| Crystal | Space group | Case | Method | Remark | Result |
|---|---|---|---|---|---|
| Pb2CdSnTe4 | Cccm | -0.8% uniaxial strain along [100] | PBEsol | - | density of states within about 0.4 eV of the Fermi energy 0.133 states/eV per atom; energy relative to the unstrained structure 0.344 meV per atom; uniaxial normal stress (compression negative) -0.401 GPa |
| zirconium tungsten rhenium sulfide Zr2WReS8 | Pmm2, #25 | sheared by +3% between the [100] and [001] axes | rev-vdW-DF2 | - | density of states within about 0.4 eV of the Fermi energy 0.431 states/eV per atom; energy relative to the unstrained structure 2.303 meV per atom; tangential stress 1.277 GPa |
| Zr4Mn2Ir4NiPtAl4 | I-42m, #121 | - | HSE03 | - | density of states within about 0.4 eV of the Fermi energy 0.262 states/eV per atom |
| Ge4P5N3 | R3, #146 | - | OFR2 | - | density of states within about 0.4 eV of the Fermi energy 0.199 states/eV per atom |
| Ce3Pt4Ge2Si2 | Immm, #71 | external pressure of 6 GPa | HSE06 | doubtful: the cells may be in different spin or electronic states, so their differences needn't come from the stated change | density of states within about 0.4 eV of the Fermi energy 0.445 states/eV per atom; spin polarisation of the electronic states near the Fermi level 4.66 % |
| AuCrTe2 | Cm | - | r2SCAN | not the ground state | density of states within about 0.4 eV of the Fermi energy 0.314 states/eV per atom; maximum site-projected spin moment 3.371 μ_B |
| Ti-Nb-Cu compound Ti2NbCu12 | I4/m, #87 | external pressure of 15 GPa | PBEsol | - | density of states within about 0.4 eV of the Fermi energy 0.528 states/eV per atom |
| silver copper antimonide Ag8CuSb3 | P3m1, #156 | - | PBEsol | doubtful | density of states within about 0.4 eV of the Fermi energy 0.351 states/eV per atom |